Calculated properties

At the MACE-MPA-0 (machine-learned potential) level, Zr2PbBaO6 in Amm2 shows a formation energy from the elements of -3.0 eV atom⁻¹. Measurements on unstrained Li2ZnSnSe4 (monoclinic, Pc) find a band gap of 2.0 eV. According to GLLB-SC, Li2ZnSnSe4 in I-4 (+1% biaxial strain in the (001) plane) has a calculated smallest direct gap of 2.747 eV.